tetragonal WPd7 (I4/mmm, No. 139), Pt atom occupying a Pd lattice site (next to 8 Pd and 4 W), 1 out of 28 / DFT (r2SCAN) / near-Fermi-level density of states (DOS, window half-width ≈ 0.4 eV): 0.774 states/eV per atom
Ru8GeSi7 (P4/mmm), neutral Si vacancy (site 3 of 5), 32-atom cell / MS-B86bl / near-Fermi-level density of states (DOS, window half-width ≈ 0.4 eV): 0.255 states/eV per atom
Sc4AsSe3 (I4/mmm), (100) surface, 5.4 Å film / DFT (PBEsol) (remark: doubtful) / near-Fermi-level density of states (DOS, window half-width ≈ 0.2 eV): 0.561 states/eV per atom
Cu4ZnCoPb2Se8 (Amm2) / optB88-vdW (remark: doubtful: it includes the strain energy of another functional's geometry) / alloy formation enthalpy from the I-42m parent compounds Cu2CoPbSe4 and Cu2ZnPbSe4: -5.531 meV atom⁻¹
hexagonal Ti5Ta (10-10) (P-62m, No. 189), 8.7 Å thin film / hybrid DFT (HSE06) (remark: doubtful: it includes the strain energy of another functional's geometry) / surface energy: 2.19 J/m²
V4Co4Ni (I4/mmm) / PET-OMat-S (machine-learned potential) / Debye characteristic temperature from elastic data: 454.4 K
orthorhombic La3Pt3InGa2 (Amm2, No. 38) / MACE-MPA-0 (machine-learned potential) / volume per atom: 22.8 A^3/atom
monoclinic Ba5Bi2O2 (110) (C2/m, No. 12), 10.3 Å thin film / hybrid DFT (HSE06) / computed smallest direct gap: 0.947 eV
hexagonal Nb4InC2Bi (11-20) (P-6m2, No. 187), 4.9 Å thin film / DFT (PBEsol) / computed band gap: 0.00 eV
rock-salt ZrC, Co atom occupying a Zr lattice site, 1 out of 16 / hybrid DFT (HSE06) / near-Fermi-level density of states (DOS, window half-width ≈ 0.4 eV): 0.150 states/eV per atom
rhombohedral Pd2NiAu (11-20) (R-3m, No. 166), 5.5 Å thin film / AM05 / near-Fermi-level density of states (DOS, window half-width ≈ 0.2 eV): 1.581 states/eV per atom / near-EF spin polarization: -74.27 % / largest local magnetic moment (spin contribution): 1.000 μB
monoclinic In2Ga2Al3As7 (Cm, No. 8) / hybrid DFT (HSE06) / computed largest Eg near the Fermi energy: 1.583 eV / computed ε(lowest unoccupied) − ε(highest occupied): 1.583 eV
trigonal Hf2Se3 (P-31c, No. 163), neutral Hf self-interstitial, simulation box of 40 atoms / hybrid DFT (HSE06) / near-Fermi-level density of states (DOS, window half-width ≈ 0.4 eV): 0.388 states/eV per atom
TlCdSbBr6 (P312), neutral Br interstitial, 27-atom cell / DFT (PBEsol) / computed largest Eg near the Fermi energy: 2.461 eV / computed ε(lowest unoccupied) − ε(highest occupied): 0.000 eV
Ta2Co (I4/mcm), Ir substituting for Co, 1 in 8 / SevenNet-0 (machine-learned potential) / ΔE_sub: -0.46 eV
tetragonal HfAlC2 (110) (P4/mmm, No. 123), 13.5 Å thin film / optB88-vdW (remark: doubtful: it includes the strain energy of another functional's geometry) / surface energy: 1.58 J/m²